Computed values

formula  symmetry  expt.  theory  result
Cu$_{8}$Fe$_{4}$O$_{21}$Sc$_{4}$Sn$_{2}$  P1  -  r2SCAN+U  crystallographic density D$_{x}$ 5.23 g/cc; formation energy with respect to competing phases 55 meV/atom
As$_{4}$CoNi$_{3}$Sc  R3m  -  r2SCAN+rVV10  crystallographic density D$_{x}$ 7.13 g/cc; formation energy with respect to competing phases 87 meV/atom; cohesive energy per atom 4.52 eV per atom; DOS at the Fermi level 0.55 per eV per atom
VCu2Zn  P4/mmm  -  r²SCAN  crystallographic density D$_{x}$ 8.12 g/cc; formation energy with respect to competing phases 10 meV/atom; cohesive energy per atom 3.54 eV per atom; DOS at the Fermi level 0.42 per eV per atom
Bi$_{3}$GaTe$_{6}$  P$\bar{3}$m1  -  r2SCAN+rVV10  crystallographic density D$_{x}$ 7.63 g/cc; formation energy with respect to competing phases 132 meV/atom; cohesive energy per atom 2.73 eV per atom; DOS at the Fermi level 0.09 per eV per atom
Ag$_{2}$CuP  Cmmm  -  r2SCAN+rVV10  crystallographic density D$_{x}$ 7.58 g/cc; formation energy with respect to competing phases 76 meV/atom; cohesive energy per atom 3.50 eV per atom; DOS at the Fermi level 0.36 per eV per atom
InO$_{5}$TiY  P$\bar{4}$m2  -  r²SCAN  crystallographic density D$_{x}$ 5.65 g/cc; formation energy with respect to competing phases 87 meV/atom; cohesive energy per atom 6.18 eV per atom
Hf5Fe2Cu  Cm  -  r²SCAN  crystallographic density D$_{x}$ 12.44 g/cc; formation energy with respect to competing phases 67 meV/atom; cohesive energy per atom 5.72 eV per atom; DOS at the Fermi level 0.63 per eV per atom
Co$_{9}$NaSi$_{4}$  I4/mcm  -  r²SCAN  crystallographic density D$_{x}$ 6.60 g/cc; formation energy with respect to competing phases 99 meV/atom; cohesive energy per atom 4.62 eV per atom; DOS at the Fermi level 0.52 per eV per atom
O$_{6}$S$_{2}$Sr$_{4}$  P1  -  r²SCAN  crystallographic density D$_{x}$ 4.00 g/cc; formation energy with respect to competing phases 109 meV/atom; cohesive energy per atom 5.02 eV per atom
zincblende thallium antimonide  -  -  r2SCAN+rVV10  crystallographic density D$_{x}$ 7.37 g/cc; cohesive energy per atom 2.44 eV per atom; DOS at the Fermi level 0.07 per eV per atom
BiCu$_{2}$V  Pm  -  r2SCAN+rVV10  crystallographic density D$_{x}$ 9.45 g/cc; formation energy with respect to competing phases 36 meV/atom; cohesive energy per atom 3.92 eV per atom; DOS at the Fermi level 0.36 per eV per atom
CrSn  R3  -  r²SCAN  crystallographic density D$_{x}$ 7.19 g/cc; formation energy with respect to competing phases 193 meV/atom; cohesive energy per atom 3.18 eV per atom; DOS at the Fermi level 0.50 per eV per atom
Ag$_{3}$NbS$_{5}$Zr  Cm  -  r2SCAN+rVV10  crystallographic density D$_{x}$ 5.60 g/cc; formation energy with respect to competing phases 76 meV/atom; cohesive energy per atom 4.64 eV per atom; DOS at the Fermi level 0.15 per eV per atom
In$_{2}$Se$_{5}$Te  P1  -  r2SCAN+rVV10  crystallographic density D$_{x}$ 5.49 g/cc; formation energy with respect to competing phases 24 meV/atom; cohesive energy per atom 3.07 eV per atom
Ga$_{3}$Ge$_{2}$  Cmmm  -  r²SCAN  crystallographic density D$_{x}$ 5.79 g/cc; formation energy with respect to competing phases 194 meV/atom; cohesive energy per atom 3.06 eV per atom; DOS at the Fermi level 0.28 per eV per atom
InSbSiSe5  P-1  -  r2SCAN+rVV10  crystallographic density D$_{x}$ 4.95 g/cc; formation energy with respect to competing phases 37 meV/atom; cohesive energy per atom 3.43 eV per atom
B$_{2}$Mn$_{3}$  Cmmm  -  r²SCAN  crystallographic density D$_{x}$ 6.41 g/cc; formation energy with respect to competing phases 78 meV/atom; cohesive energy per atom 4.71 eV per atom; DOS at the Fermi level 0.51 per eV per atom
boron fluoride oxide (BOF)  Cc  -  r2SCAN+rVV10  crystallographic density D$_{x}$ 2.30 g/cc; cohesive energy per atom 6.11 eV per atom
CoGa$_{2}$Se$_{3}$  Pm  -  r2SCAN+rVV10  crystallographic density D$_{x}$ 5.37 g/cc; formation energy with respect to competing phases 57 meV/atom; cohesive energy per atom 3.71 eV per atom; DOS at the Fermi level 0.15 per eV per atom
In2Te3  Imm2  In2Te3 (F-43m): cohesive energy = 2.72 eV per atom (heats of formation); In2Te3 (β, sphalerite, F-43m): density = 5.73 g/cm³  r2SCAN+rVV10  crystallographic density D$_{x}$ 5.64 g/cc; cohesive energy per atom 2.97 eV per atom
Cu$_{2}$MnO$_{6}$SnZn$_{2}$  Pm  -  r2SCAN+U  crystallographic density D$_{x}$ 5.78 g/cc; formation energy with respect to competing phases 30 meV/atom
As$_{3}$GeHf$_{2}$  P$\bar{4}$m2  -  r2SCAN+rVV10  crystallographic density D$_{x}$ 9.84 g/cc; cohesive energy per atom 5.26 eV per atom; DOS at the Fermi level 0.308 per eV per atom
LiGdHfO4  Pnma  -  r2SCAN+rVV10  crystallographic density D$_{x}$ 7.51 g/cc; formation energy with respect to competing phases 11 meV/atom; cohesive energy per atom 6.91 eV per atom
BeRbSb  I4/mmm  -  r²SCAN  crystallographic density D$_{x}$ 2.66 g/cc; formation energy with respect to competing phases 274 meV/atom; cohesive energy per atom 2.48 eV per atom